Simulation summary

DFT (LDA) gives rhombohedral InBPSb (R3m, rhombohedral) an average electron effective mass of 0.30 m_e.